Calculated properties

LuNi2O4 (space group #227)
functional: r2SCAN meta-GGA
calculated full band gap of the gapped spin channel: 2.52 eV

Sr4Mn3Ge3O15 (space group #176)
functional: r2SCAN meta-GGA
calculated full band gap of the gapped spin channel: 3.72 eV

Magnéli phase V5O9
functional: r2SCAN meta-GGA
calculated full band gap of the gapped spin channel: 3.33 eV

tetragonal spinel CuMn2O4
functional: r2SCAN+U
calculated full band gap of the gapped spin channel: 2.29 eV

BaV6O11 (space group #194)
functional: r2SCAN meta-GGA
calculated full band gap of the gapped spin channel: 3.45 eV

ZnCr3(SO4)6 (space group R3)
functional: r2SCAN meta-GGA
calculated full band gap of the gapped spin channel: 3.58 eV